ReMoTaSe6, substitutional arsenic impurity at the selenium site (next to 1 Mo and 2 Re) in a sheet, 1-in-18 replacement
functional: r²SCAN
theoretical largest spacing between adjacent energy levels near the Fermi level: 0.779 eV
theoretical occupied-unoccupied gap: 0.284 eV

ordered In0.375Ga0.625Se0.75S0.25 [Pm, #6], substitutional zinc impurity at the gallium site (site 4 of 5), 1-in-10 replacement
functional: mBEEF
theoretical largest spacing between adjacent energy levels near the Fermi level: 1.087 eV
theoretical occupied-unoccupied gap: 0.000 eV

wurtzite zinc selenide, substitutional manganese impurity at the zinc site, 1-in-18 replacement
functional: RS-DDH
theoretical largest spacing between adjacent energy levels near the Fermi level: 2.421 eV
theoretical occupied-unoccupied gap: 2.421 eV
total magnetic moment per cell: 5 Bohr magnetons
max. atomic spin moment m_s: 4.472 Bohr magnetons
lab value: undoped ZnSe (wurtzite, P63mc): band gap 2.79 eV (0 K)

SC16 gallium arsenide, substitutional tungsten impurity at the gallium site, 1-in-16 replacement
functional: HSE
remark: doubtful: the moment doesn't fit the electron count, so bands are partly filled on this k-mesh
theoretical largest spacing between adjacent energy levels near the Fermi level: 0.416 eV
theoretical occupied-unoccupied gap: 0.000 eV
total magnetic moment per cell: 2.75 Bohr magnetons
max. atomic spin moment m_s: 1.587 Bohr magnetons
lab value: GaAs (phase not stated): band gap 1.43 eV (low-temperature grown)